H loss from cyclo[CH(CH2CH3)CH2CH2CH2CH2CH2]* to the surface, giving cyclo[C(CH2CH3)CH2CH2CH2CH2CH2]* + H*, on Mo(111) by optB88-vdW//rev-vdW-DF2 (remark: the same calculation in rev-vdW-DF2 missed its lab check) -> activation barrier from the adsorbed reactant 0.66 eV, energy of the transition state relative to the gas-phase reactant -0.21 eV
β-Ga2O3 (C2/m), vacancy of O next to a vacancy of O, on the O site with 3 Ga neighbours at a mean 1.91 Å and the O site with 3 Ga neighbours at a mean 1.87 Å, net spin 0 μB at charge +2 and 1 μB at charge +1 by HISS (remark: one charge is never the lowest (negative U); this method missed its lab check) -> transition level above valence band (+2/+1) 4.21 eV, transition level below conduction band (+2/+1) 1.18 eV
amorphous InGaZnO4 (a-InGaZnO4), interstitial H (charge 0; as H on metal; nearest metals Zn at 1.8 Å, Zn at 2.4 Å, Ga at 2.4 Å, In at 2.5 Å and In at 2.9 Å) by LAK on r2SCAN geometries (remark: not checked against measurements; a learned potential made the glass; this form is never the stable one in HSE06) -> standard deviation of the whole ESR pattern from In, Ga and H hyperfine splittings 19.3 mT, standard deviation of the whole ESR pattern from In, Ga and H hyperfine splittings (without the nucleus that adds most) 10.4 mT, participation ratio of the spin (as a share of a cell of about 170 atoms) 0.041
Si, technetium interstitial, charge -1, spin 1, about Td symmetry, nucleus: Si with 4 Si at 2.36 Å, 6.08 Å from the atom with the most spin, mean of 24 alike by r2SCAN on HSE06 geometries (remark: sensitive to the k-mesh) -> net spin on the atom (in its Voronoi cell) 0.005 electrons
free-standing (101) slab of polar orthorhombic (Pca21) Hf0.5Zr0.5O2 with 8 cation layers, polar axis c, Hf and Zr in alternate planes, 1×2 cell, with 1 × (OH⁻ added on the positive face and H⁺ added on the negative face) per 74 Å² cell by r2SCAN+rVV10 (remark: not checked against measurements; sensitive to the arrangement of H; the k-mesh can miss a band edge) -> electron affinity (from the bulk band edge, polarization's positive face) 1.68 eV, electron affinity (from the bulk band edge, polarization's negative face) 2.37 eV
amorphous 1:1:2 indium-gallium-zinc oxide, O atom (neighbours Ga at 1.81 Å (which has 4 O), In at 2.13 Å (5 O), In at 2.19 Å (5 O); 2.43 Å from the defect) at interstitial H (charge -1; as H on metal; nearest metals In at 1.8 Å, In at 2.0 Å, In at 2.9 Å, Zn at 3.0 Å and Zn at 3.0 Å) by r2SCAN meta-GGA (remark: not checked against measurements; a learned potential made the glass; usually not the lowest form at this charge; includes a lasting rearrangement of the glass; without the cell's charged background, about 0.2 eV higher per unit of positive charge; with the core hole its sign may differ) -> initial-state O 1s binding-energy shift (relative to its element's mean in the defect-free film) -0.45 eV, initial-state O 1s binding-energy shift (relative to the same atom without the defect) -0.58 eV
the gas-phase reaction InMe2I → InMe2 + I by r2SCAN-D4//PBE0-D3(BJ) (remark: not checked against measurements) -> bond dissociation enthalpy at 298 K 301.7 kJ/mol
dissociation of ZrOBr⁻ into ZrBr⁻ and O in the gas phase by ωB97M-V//ωB97X-D3(BJ) (remark: not checked against measurements; spin-contaminated) -> dissociation energy at 0 K 8.18 eV